Simulation summary

DD-r²SCAN gives Fe incorporated on the B sublattice in zinc-blende BN (net spin moment: 0 μB for charge +1, 1 μB for charge 0, metastable defect configuration for charge 0) (remark: a lower electronic state was found; such barriers missed their lab check, and real ones can be far lower) a classical capture barrier from the configuration-coordinate curves (hole capture at charge 0) of 1.29 eV and a Marcus capture barrier (hole capture at charge 0) of 1.00 eV.
DD-r²SCAN predicts that Au incorporated on the Al sublattice in wurtzite AlN (total magnetic moment 2 μB for q = 0 and 1 μB for q = -1) (remark: from an extrapolated curve; such barriers missed their lab check, and real ones can be far lower) has a classical capture barrier from the configuration-coordinate curves (hole capture at charge -1) of 1.95 eV.
HSE06 gives Y on Ge's site in rutile GeO2 [P42/mnm] (net spin 1 μB at charge 0 and 0 μB at charge -1) (remark: such barriers missed their lab check, and real ones can be far lower) a classical capture barrier from the configuration-coordinate curves (electron capture at charge 0) of 0.78 eV.
HISS gives Ga incorporated on the Al sublattice adjacent to H at an interstitial site in sapphire (Al₂O₃) (net spin moment: 1 μB for charge -2, 0 μB for charge -3, metastable defect configuration for charge -3) (remark: the pair isn't bound at some charges; such barriers missed their lab check, and real ones can be far lower) a classical capture barrier from the configuration-coordinate curves (electron capture at charge -2) of 0.15 eV and a Marcus capture barrier (electron capture at charge -2) of 0.14 eV.
DD-r²SCAN predicts that Cu incorporated on the Si sublattice in 3C-SiC [F4̄3m] (total magnetic moment 3 μB for q = 0 and 2 μB for q = -1) (remark: the spin is unsure; the carrier changes its orbital on the way; from an extrapolated curve; such barriers missed their lab check, and real ones can be far lower) has a classical capture barrier from the configuration-coordinate curves (electron capture at charge 0) of 0.58 eV and a classical capture barrier from the configuration-coordinate curves (hole capture at charge -1) of 1.59 eV.
r2SCAN gives Cl incorporated on the O sublattice in cubic Y₂O₃ [Ia3̄] (total magnetic moment 0 μB for q = +1 and 1 μB for q = 0) (remark: from an extrapolated curve; such barriers missed their lab check, and real ones can be far lower) a classical capture barrier from the configuration-coordinate curves (electron capture at charge +1) of 0.07 eV and a Marcus capture barrier (electron capture at charge +1) of 0.07 eV.
r2SCAN gives an O substitutional in diamond cubic Si [Fd3̄m] (total magnetic moment 0 μB for q = 0 and 1 μB for q = -1) (remark: it has rearranged away from the named sites; from an extrapolated curve; such barriers missed their lab check, and real ones can be far lower) a classical capture barrier from the configuration-coordinate curves (electron capture at charge 0) of 0.00 eV and a classical capture barrier from the configuration-coordinate curves (hole capture at charge -1) of 1.28 eV.
HSE06 gives C incorporated on the O sublattice adjacent to an O vacancy in beta-Ga₂O₃ (O sites: CN = 4 to Ga, d_avg = 2.01 Å, and CN = 3 to Ga, d_avg = 1.87 Å, M = 1 μB (q = -1), 0 μB (q = -2), metastable at q = -1) (remark: one charge is never the lowest (negative U); the carrier changes its orbital on the way; such barriers missed their lab check, and real ones can be far lower) a classical capture barrier from the configuration-coordinate curves (electron capture at charge -1) of 0.00 eV and a Marcus capture barrier (electron capture at charge -1) of 0.00 eV.
HISS gives a vacancy of Si in ZrSiO4 [I41/amd] (net spin 2 μB at charge 0 and 1 μB at charge -1) (remark: the same atoms are lower as another defect; from an extrapolated curve; such barriers missed their lab check, and real ones can be far lower) a classical capture barrier from the configuration-coordinate curves (electron capture at charge 0) of 1.30 eV and a classical capture barrier from the configuration-coordinate curves (hole capture at charge -1) of 0.42 eV.
HISS predicts that a C substitutional adjacent to a C substitutional in diamond-cubic Ge (total magnetic moment 1 μB for q = -1 and 0 μB for q = -2) (remark: the spin is unsure; the pair isn't bound at some charges; such barriers missed their lab check, and real ones can be far lower) has a classical capture barrier from the configuration-coordinate curves (electron capture at charge -1) of 0.00 eV, a Marcus capture barrier (electron capture at charge -1) of 0.00 eV and a Marcus capture barrier (hole capture at charge -2) of 0.75 eV.
HSE06 predicts that S on O's site in HfZrO4 [Pc] (on the O site with 2 Hf + 2 Zr neighbours at a mean 2.19 Å, net spin 0 μB at charge +4 and 1 μB at charge +3, in a metastable form at charge +3) (remark: it has rearranged away from the named sites; one charge is never the lowest (negative U); the carrier changes its orbital on the way; one vibration describes it poorly; from an extrapolated curve; such barriers missed their lab check, and real ones can be far lower) has a classical capture barrier from the configuration-coordinate curves (electron capture at charge +4) of 0.00 eV.
HISS gives C incorporated on the Si sublattice adjacent to C incorporated on the Si sublattice in β-Si₃N₄ [P6₃/m] (net spin moment: 0 μB for charge 0, 1 μB for charge -1, metastable defect configuration for charge 0) (remark: one charge is never the lowest (negative U); the pair isn't bound at some charges; such barriers missed their lab check, and real ones can be far lower) a classical capture barrier from the configuration-coordinate curves (electron capture at charge 0) of 2.37 eV, a Marcus capture barrier (electron capture at charge 0) of 1.30 eV, a classical capture barrier from the configuration-coordinate curves (hole capture at charge -1) of 1.35 eV and a Marcus capture barrier (hole capture at charge -1) of 1.36 eV.
DD-r²SCAN predicts that N at an interstitial site in bixbyite In₂O₃ [Ia3̄] (net spin moment: 1 μB for charge +4, 0 μB for charge +3, metastable defect configuration for charge +3) (remark: the same atoms are lower as another defect; the carrier changes its orbital on the way; the host also self-traps holes; from an extrapolated curve; such barriers missed their lab check, and real ones can be far lower) has a classical capture barrier from the configuration-coordinate curves (hole capture at charge +3) of 0.12 eV.
DD-r²SCAN gives Fe at an interstitial site in m-HfO₂ (total magnetic moment 4 μB for q = +2 and 3 μB for q = +1) (remark: such barriers missed their lab check, and real ones can be far lower) a classical capture barrier from the configuration-coordinate curves (electron capture at charge +2) of 0.69 eV and a Marcus capture barrier (electron capture at charge +2) of 0.60 eV.
HSE06 predicts that S on Zn's site in zinc-blende ZnS [F-43m] (net spin 1 μB at charge +1 and 0 μB at charge 0) (remark: the carrier changes its orbital on the way; from an extrapolated curve; such barriers missed their lab check, and real ones can be far lower) has a classical capture barrier from the configuration-coordinate curves (hole capture at charge 0) of 0.00 eV.
DD-r²SCAN predicts that F incorporated on the O sublattice in bixbyite Sc₂O₃ (total magnetic moment 1 μB for q = 0 and 0 μB for q = -1) (remark: such barriers missed their lab check, and real ones can be far lower) has a classical capture barrier from the configuration-coordinate curves (electron capture at charge 0) of 0.02 eV and a Marcus capture barrier (electron capture at charge 0) of 0.02 eV.